DFT results

formula, theory, W_sep [J m⁻²], shortest distance across the interface [Å], interface dipole [eV]
film of tetragonal Sr4As2O(110) on orthorhombic Rb2Se3(110), r²SCAN+rVV10, 0.66, 2.47, -1.10
film of orthorhombic Si2N2O(110) on triclinic Ca2V2O7(100), r²SCAN+rVV10, 2.01, 1.64, 0.86